Simulation summary

| crystal | symmetry | functional | result |
|---|---|---|---|
| trigonal CsInBiH | #156 | DFT (LDA) | mean atomic volume 30.6 Å³/atom |
| rhombohedral BeHg4SSe4 | #160 | r2SCAN+SOC | theoretical energy band gap 0.00 eV |